When PdNi₉V₂ (space group No. 123) is calculated with r²SCAN, the fractional change in magnetic moment per fractional change in volume is 8.17 and the bulk modulus B is 224 GPa.
We ran HSE06 on UCoCsS₃ (space group No. 63) and found that its calculated minimum vertical gap between the valence and conduction bands is 1.81 eV.
When Hf₅ScC₆ (space group No. 12) is calculated with r²SCAN, the C_abs/V of a small sphere in water (400–700 nm) is 22 μm²/μm³ and the C_abs/V of a small sphere in water (700–1350 nm) is 7.3 μm²/μm³.
We ran r²SCAN+rVV10 on NiSc6Br10 (space group P-1) and found that its elastic modulus c24 is -2.6 GPa, its elastic modulus c25 is -1.3 GPa, its elastic modulus c26 is -6.3 GPa, its elastic modulus c34 is -6.8 GPa, its elastic modulus c35 is -4.4 GPa and its elastic modulus c36 is -0.8 GPa.
We ran r²SCAN on YSc2SiC (space group P4/mmm) and found that its C 2p-band center vs. EF (occupied states) is -2.90 eV.
When Pb₂AgBr₅ (space group No. 15) is calculated with r²SCAN+rVV10, the principal component of the electric field gradient at the silver site is -2.39 ×10²¹ V/m², the ηQ(Ag) is 0.85, the principal component of the electric field gradient at the lead site is 7.83 ×10²¹ V/m² and the ηQ(Pb) is 0.26.
When CuAsO3 (space group Pmma) is calculated with r²SCAN+rVV10, the ρ is 5.05 g/cm3.
We ran r²SCAN on CsCl-type RhMg and found that its reflectivity (450 nm) is 50 %, its reflectivity (550 nm) is 53 %, its reflectivity (633 nm) is 55 % and its reflectivity (650 nm) is 56 %.
When Tl₃Se₂S (space group No. 71) is calculated with r²SCAN+rVV10, the interband contribution to ε2 at 3 eV is 6.3 and the interband contribution to ε2 at 5 eV is 5.7.
We ran r²SCAN on PaCu₆O₈Cl (space group No. 225) and found that its Cu-projected spin moment magnitude from a calculation with spin-orbit coupling is 0.58 μB.
We ran r²SCAN on Ga₃Cs (space group No. 119) and found that its ΔE(VB1–VB2) is 0.44 eV.
When Zr₃C₂O (space group No. 12) is calculated with r²SCAN, the 4d-projected local density of states at the Fermi level per eV per zirconium atom is 0.42, the 2p-projected local density of states at the Fermi level per eV per carbon atom is 0.087 and the 2p-projected local density of states at the Fermi level per eV per oxygen atom is 0.094.